First-principles data

rev-vdW-DF2 with spin-orbit coupling run on 5-layer MoSe2 stack with AbA CaC AbA BcB CaC stacking, stacking sequence read from the bottom up, capital letters denote anions (remark: not checked against measurements) finished: energy of the conduction band bottom at 0.56 of the Γ-to-K line with the top-side vacuum level set to zero = -4.431 eV, fraction of the CBM state localized on layer 1 from the bottom = 14 %, fraction of the CBM state localized on layer 2 from the bottom = 42 %, fraction of the CBM state localized on layer 3 from the bottom = 30 %, fraction of the CBM state localized on layer 4 from the bottom = 12 %, fraction of the CBM state localized on layer 5 from the bottom = 2 %